Calculated properties

Within r2SCAN+D3(BJ), Cs2SnCdCl6 (P4/mmm) is found to have a hole eff. mass (directional harmonic avg.) of 0.166 m₀.
Within RPBE, ordered Hf0.25Zr0.25Ti0.5O2 (Pm, monoclinic) (+1% uniaxial strain along [001]) (remark: doubtful) is found to have a hole eff. mass (directional harmonic avg.) of 2.774 m₀.
Within r2SCAN+D4, ZnAl2SiO6 (P-3m1) is found to have a hole eff. mass (directional harmonic avg.) of 1.397 m₀.
ordered W0.5Mo0.5O3 (P2_1/m, monoclinic) was studied in DFT-PBE, where its hole eff. mass (directional harmonic avg.) equals 1.739 m₀.
ordered PbZr0.5Ti0.5O3 (P4mm, tetragonal) (-1.2% biaxial strain in the (001) plane) was studied in DFT (LDA), where its hole eff. mass (directional harmonic avg.) equals 0.515 m₀.
K2NiF4-type Ca2SiO4 (+2% biaxial strain in the (110) plane) was studied in DFT-PBEsol (remark: doubtful), where its hole eff. mass (directional harmonic avg.) equals 1.072 m₀.
CdZrO2Br2 (P4mm) was studied in DFT (LDA) (remark: doubtful), where its hole eff. mass (directional harmonic avg.) equals 1.566 m₀.
YScAl2O6 (P2_1/c, monoclinic) was studied in DFT-PBE, where its hole eff. mass (directional harmonic avg.) equals 1.196 m₀.
Within DFT (LDA), GeSiN2O (Cm, monoclinic) (-1.5% biaxial strain in the (001) plane) (remark: doubtful) is found to have a hole eff. mass (directional harmonic avg.) of 3.547 m₀.
ordered SnS1.25Se0.75 (P3m1, trigonal) (-1.5% biaxial strain in the (0001) plane, other dimensions held) was studied in PBE+D3(BJ) (remark: doubtful: the gap is so narrow that the bands may be inverted), where its hole eff. mass (directional harmonic avg.) equals 0.560 m₀.
ordered Mg0.5Zn0.5Cl2 (C2/m, monoclinic) was studied in DFT (LDA) (remark: doubtful), where its hole eff. mass (directional harmonic avg.) equals 1.293 m₀.
LuGa3O6 (R3) was studied in DFT-r2SCAN, where its hole eff. mass (directional harmonic avg.) equals 2.620 m₀.
Within DFT-r2SCAN, ordered In0.8Ga0.2P (Imm2, orthorhombic) is found to have a hole eff. mass (directional harmonic avg.) of 0.196 m₀.
ordered SrHf0.5Ti0.5O3 (I4/m, tetragonal) was studied in DFT-PBEsol (remark: doubtful), where its hole eff. mass (directional harmonic avg.) equals 1.955 m₀.
BaAl2B2O7 (R32, rhombohedral) was studied in DFT-PBEsol (remark: doubtful), where its hole eff. mass (directional harmonic avg.) equals 4.487 m₀.
Within DFT-PBEsol, CaPdF4 (I4/mcm, tetragonal) (remark: doubtful) is found to have a hole eff. mass (directional harmonic avg.) of 4.242 m₀.
HgMg5Te6 (Cm, monoclinic) was studied in DFT-PBEsol, where its hole eff. mass (directional harmonic avg.) equals 0.333 m₀.
ordered In0.4Ga0.2Al0.4Sb (Cm, monoclinic) (-1.5% biaxial strain in the (001) plane) was studied in rSCAN, where its hole eff. mass (directional harmonic avg.) equals 0.119 m₀, its strain energy equals 4.146 meV atom⁻¹ and its average of the two in-plane principal stresses (tension taken as positive) equals -1.386 GPa.
CrCoO3 (R3c) was studied in DFT-PBE (remark: not the ground state), where its hole eff. mass (directional harmonic avg.) equals 3.511 m₀ and its max. atomic spin moment m_s equals 2.547 Bohr magnetons.
Within AM05, ordered In0.5Al0.5P0.5As0.5 (R3m, rhombohedral) (-1% biaxial strain in the (0001) plane) is found to have a hole eff. mass (directional harmonic avg.) of 0.160 m₀.
Sc2InAlO6 (R3) was studied in DFT (LDA), where its hole eff. mass (directional harmonic avg.) equals 1.624 m₀.
Within DFT-PBE, HInO2 (Pmn21) (+3% uniaxial strain along [001]) (remark: doubtful) is found to have a hole eff. mass (directional harmonic avg.) of 1.638 m₀.
Within rev-vdW-DF2, GaYBN3 (Cmcm) (remark: doubtful) is found to have a hole eff. mass (directional harmonic avg.) of 0.818 m₀.
Within DFT-PBEsol, RbInS2 (I4/mcm, tetragonal) is found to have a hole eff. mass (directional harmonic avg.) of 0.718 m₀, a Voigt–Reuss–Hill shear modulus of 14.29 GPa, a modulus of elasticity (Hill average) of 35.99 GPa, a C11 of 45.40 GPa and a C12 of 9.30 GPa.